Ba3La4O9 (R-3) was studied in r²SCAN+rVV10, where its average electron effective mass equals 0.48 m_e. LuIrF6 (R-3, no. 148) was studied in HSE06 hybrid DFT (remark: doubtful), where its average electron effective mass equals 1.21 m_e. Al2SnSe (I-42d, no. 122) was studied in r²SCAN+D3(BJ), where its average electron effective mass equals 0.36 m_e. Within GGA-PBEsol, Li4CaBi2 (R-3m, no. 166) is found to have an average electron effective mass of 0.32 m_e. Sr3Ti2PbO9 (P-3m1, no. 164) was studied in HSE06 hybrid DFT, where its average electron effective mass equals 0.52 m_e. Rb2LiZrOF5 (I4mm, no. 107) was studied in AM05 (remark: doubtful), where its average electron effective mass equals 7.27 m_e. Within r2SCAN meta-GGA, CsRbSeF6 (P3m1, no. 156) is found to have an average electron effective mass of 1.78 m_e. Rb2AuAgS2 (C2/m) was studied in mTASK, where its average electron effective mass equals 0.54 m_e. Within r²SCAN+rVV10, ZrHf2SSe5 (P3m1, no. 156) is found to have an average electron effective mass of 0.52 m_e. Within AK13, TiIrZnAl (F-43m, no. 216) is found to have an average electron effective mass of 1.27 m_e. Within GGA-PBEsol, Na3H2F (P-3m1, no. 164) is found to have an average electron effective mass of 0.51 m_e. MgCdMn4Te6 (P3m1, no. 156) was studied in MS0 (remark: not the ground state), where its average electron effective mass equals 3.46 m_e.